DFT results

RPBE//r2SCAN+rVV10 run on Br-covered Si(111) at 7.8 Br atoms/nm², starting from the clean (2×2) reconstruction with adatoms and rest atoms, reaction HBr(g) → Br(surface) + 1/2 H2(g), surface area of 1.53 nm² per cell (remark: r2SCAN+rVV10 missed its lab check on metals; a rebuilt layer, which a real surface needn't reach) finished: mean ΔE_rxn from zero up to this coverage = -1.28 eV
rev-vdW-DF2//r2SCAN+rVV10 run on 4H-SiC(000-1), with one H on each top C atom, after adsorbing 6.1 O per nm², reaction 1/2 O2(g) → O(surface), 0.98 nm² cell (remark: r2SCAN+rVV10 missed its lab check on metals; a rebuilt layer, which a real surface needn't reach; on the hexagonally stacked one of this polytype's two terraces; this coverage is unstable against its neighbours, or a lower structure was missed) finished: mean ΔE_rxn from zero up to this coverage = -2.35 eV, mean reaction energy between 2.0 nm⁻² and this coverage = -2.46 eV
rev-vdW-DF2//r2SCAN+rVV10 run on hydroxylated monoclinic ZrO2(001) surface bearing 7.5 bridging OH/nm², after 3.7 OH/nm² were substituted by F, reaction OH(surface) + HF(g) → F(surface) + H2O(g), surface area of 1.07 nm² per cell (remark: not checked against measurements) finished: mean ΔE_rxn from zero up to this coverage = -0.44 eV, mean reaction energy between 1.9 nm⁻² and this coverage = -0.43 eV
r2SCAN+rVV10 run on H-covered GaN(10-10) at a coverage of 6.1 H atoms/nm², starting from the clean surface, reaction 1/2 H2(g) → H(surface), surface area of 0.99 nm² per cell (remark: not checked against measurements) finished: mean ΔE_rxn from zero up to this coverage = -0.97 eV, mean reaction energy between 4.1 nm⁻² and this coverage = -0.89 eV
HSE06//r2SCAN+rVV10 run on (101) face of low cristobalite (SiO2), starting from 4.9 F nm⁻², following replacement of 2.5 O nm⁻² at a ratio of 2 F per O, reaction O(surface) + 2 HF(g) → 2 F(surface) + H2O(g), surface area of 1.63 nm² per cell (remark: not checked against measurements) finished: mean reaction energy between 1.8 nm⁻² and this coverage = -0.83 eV
rev-vdW-DF2//r2SCAN+rVV10 run on N adsorbed on clean Rh(111), coverage 16.1 nm⁻², reaction N(g) → N(surface), surface area of 0.75 nm² per cell (remark: r2SCAN+rVV10 missed its lab check; a rebuilt layer, which a real surface needn't reach; r2SCAN+rVV10's magnetism here may be an artefact) finished: mean ΔE_rxn from zero up to this coverage = -4.72 eV
rev-vdW-DF2//r2SCAN+rVV10 run on O adsorbed on clean Ag(100), coverage 9.0 nm⁻², reaction H2O(g) → O(surface) + H2(g), surface area of 1.33 nm² per cell (remark: r2SCAN+rVV10 missed its lab check; a rebuilt layer, which a real surface needn't reach) finished: mean ΔE_rxn from zero up to this coverage = 1.84 eV
rev-vdW-DF2//r2SCAN+rVV10 run on clean amorphous Al2O3 surface after O-to-S exchange at 0.9 sites per nm², reaction O(surface) + H2S(g) → S(surface) + H2O(g), surface area of 1.11 nm² per cell (remark: not checked against measurements; one patch of a glass that a learned potential made) finished: mean ΔE_rxn from zero up to this coverage = 0.21 eV